[HSE06 hybrid DFT] WMo₂Se₂Te₄ in P3m1, substitutional P impurity at the Te site (PTe) (site 2 of 4), 1 out of 28 (remark: doubtful: it includes the strain energy of another functional's geometry): ΔE_sub = 0.59 eV
[PBEsol+D3(BJ)] Bi4SeS2 in R-3m: density of electronic states g(E) within roughly 0.4 eV on either side of the Fermi level = 0.202 states/eV per atom
[mBEEF] Sn5Si4Ge in Cm: density of electronic states g(E) within roughly 0.4 eV on either side of the Fermi level = 0.052 states/eV per atom
[HSEsol] Pb3Ti2SnO9 in Pmm2, neutral Ti vacancy, 30-atom cell: calculated maximum gap around the Fermi energy = 2.063 eV, calculated energy separation between the highest filled and lowest empty states = 0.349 eV
[HSE06 hybrid DFT] Ga₂ScIn₃N₆ in P1: volume per atom = 13.8 Å³/atom
[rMS-RPBEl] PtSe2 in Pa-3: density of electronic states g(E) within roughly 0.4 eV on either side of the Fermi level = 0.584 states/eV per atom
[LAK] Si4CGe3 in P-4m2, neutral Ge vacancy (site 1 of 2), 64-atom cell: density of electronic states g(E) within roughly 0.4 eV on either side of the Fermi level = 0.043 states/eV per atom
[HISS] In₅NP₃As(010) surface in Cm, slab thickness = 8.1 Å: electron affinity χ = 3.97 eV
[DFT (PBEsol)] Hf₃VO₈ in C2/m: density of electronic states g(E) within roughly 0.4 eV on either side of the Fermi level = 0.299 states/eV per atom, spin polarisation in the vicinity of the Fermi level = 98.45 %, largest atomic spin magnetic moment = 0.864 μ_B
[DFT (PBEsol)] dinickel germanide (Ni₂Ge) in P6₃/mmc, substitutional Ta impurity at the Ge site (TaGe), 1 out of 12: density of electronic states g(E) within roughly 0.4 eV on either side of the Fermi level = 0.559 states/eV per atom
[DFT (PBEsol)] CaNiCN in P4/nmm, (100) surface, 5.1 Å film: calculated band gap E_g = 0.00 eV
[optB88-vdW] Ca₄Bi₃SbSe₈F₄ in I4mm: calculated band gap E_g = 0.26 eV
[r2SCAN meta-GGA] SrCaAgBi in F-43m, neutral Ag-on-Ca antisite (AgCa), 32 atoms per supercell, pure elements as reference: E_f = 1.98 eV
[PBEsol+DMFT] WV2O6 in P42/mnm: largest local d moment surviving at long times in the paramagnet = 1.820 μ_B, largest instantaneous d-shell moment m_inst = 2.115 μ_B
[r2SCAN meta-GGA] Sc₅Al₃N₈ in P2/m, substitutional Ge impurity at the Al site (GeAl) (site 1 of 2), 1 out of 6: unit-cell edge length a = 6.134 Å, unit-cell edge length b = 3.072 Å, lattice parameter c = 8.712 Å, average distance from the impurity site to the 6 nearest atoms = 2.098 Å, relative change in volume per atom = 0.082 %
[DFT (PBEsol)] Pb₅Se₄Te(010) surface in Immm, slab thickness = 9.3 Å: ionization potential = 4.47 eV